formula  space group  functional  elastic stiffness c44 [GPa]  polycrystalline Poisson's ratio ν (Hill average)  polycrystalline P-wave velocity [km/s]  isotropic aggregate V<sub>S</sub> [km/s]  Θ<sub>D</sub> (elastic) [K]
MgGeSi  R3m  PET-OMAD-S (machine-learned potential)  28.87  0.264  5.474  3.101  380.6